Task: estimate the transition-state theory on rev-vdW-DF2 with r²SCAN+rVV10's prefactor result for a single Al atom adsorbed on Ru(0001) with a monolayer of H in the fcc hollow sites (remark: the same calculation in r2SCAN+rVV10 missed its lab check on barriers).
Answer: hop frequency per pathway in the easiest direction at 25 °C 1.2e+10 s⁻¹, hop frequency per pathway in the easiest direction at 100 °C 5.5e+10 s⁻¹, hop frequency per pathway in the easiest direction at 250 °C 3e+11 s⁻¹ and hop frequency per pathway in the easiest direction at 400 °C 7.7e+11 s⁻¹

Q: What does transition-state theory on r²SCAN+rVV10 give for a single Mo adatom on Cu(100) with Au in a quarter of its top layer (remark: not checked against measurements; the adatom is metastable, as it's lower once it enters or rearranges the surface; the added element's arrangement is assumed)?
A: The hop frequency per pathway in the easiest direction at 25 °C is 520000 s⁻¹, the hop frequency per pathway in the easiest direction at 100 °C is 1.3e+07 s⁻¹, the hop frequency per pathway in the easiest direction at 250 °C is 5.2e+08 s⁻¹ and the hop frequency per pathway in the easiest direction at 400 °C is 4e+09 s⁻¹.

Q: What does transition-state theory on RPBE with r²SCAN+rVV10's prefactor give for a single Co adatom on 1 ML pseudomorphic Ta/Mo(110) (remark: not checked against measurements; functionals disagree on its spin; the added element's arrangement is assumed)?
A: The hop frequency per pathway in the easiest direction at 25 °C is 5500 s⁻¹, the hop frequency per pathway in the easiest direction at 100 °C is 290000 s⁻¹, the hop frequency per pathway in the easiest direction at 250 °C is 2.7e+07 s⁻¹ and the hop frequency per pathway in the easiest direction at 400 °C is 3.4e+08 s⁻¹.

Task: estimate the transition-state theory on RPBE with r²SCAN+rVV10's prefactor result for N/W(110) (single adatom) (remark: the same calculation in r2SCAN+rVV10 missed its lab check on barriers).
Answer: hop frequency per pathway in the easiest direction at 25 °C 260 s⁻¹, hop frequency per pathway in the easiest direction at 100 °C 26000 s⁻¹, hop frequency per pathway in the easiest direction at 250 °C 5.1e+06 s⁻¹ and hop frequency per pathway in the easiest direction at 400 °C 9.2e+07 s⁻¹

Task: estimate the transition-state theory on RPBE with r²SCAN+rVV10's prefactor result for a lone Ir adatom on an Cu-doped Ir(111) surface (1/4 of top-layer sites substituted) (remark: not checked against measurements; the added element's arrangement is assumed).
Answer: hop frequency per pathway in the easiest direction at 25 °C 6e-05 s⁻¹, hop frequency per pathway in the easiest direction at 100 °C 0.13 s⁻¹, hop frequency per pathway in the easiest direction at 250 °C 890 s⁻¹ and hop frequency per pathway in the easiest direction at 400 °C 120000 s⁻¹

Task: estimate the transition-state theory on r²SCAN+rVV10 with RPBE's prefactor result for a single In adatom on Co(0001) (remark: this method missed its lab check on barriers; only a scale, as the barrier is under 3 kT).
Answer: hop frequency per pathway in the easiest direction at 25 °C 6.2e+10 s⁻¹, hop frequency per pathway in the easiest direction at 100 °C 9.9e+10 s⁻¹, hop frequency per pathway in the easiest direction at 250 °C 1.7e+11 s⁻¹ and hop frequency per pathway in the easiest direction at 400 °C 2.3e+11 s⁻¹

Q: What does transition-state theory on r²SCAN+rVV10 give for Rh/Ta(110) (single adatom) (remark: this method missed its lab check on barriers)?
A: The hop frequency per pathway in the easiest direction at 25 °C is 40 s⁻¹, the hop frequency per pathway in the easiest direction at 100 °C is 5400 s⁻¹, the hop frequency per pathway in the easiest direction at 250 °C is 1.4e+06 s⁻¹ and the hop frequency per pathway in the easiest direction at 400 °C is 3.1e+07 s⁻¹.

Task: estimate the transition-state theory on PBEsol result for a single Mo adatom on a coherently strained Cu bilayer on a substrate of Rh(111) (remark: not checked against measurements; the adatom is metastable, as it's lower once it enters or rearranges the surface; a lower route may have been missed; functionals disagree on its spin; the added element's arrangement is assumed).
Answer: hop frequency per pathway in the easiest direction at 25 °C 7e+10 s⁻¹ and hop frequency per pathway in the easiest direction at 100 °C 1.8e+11 s⁻¹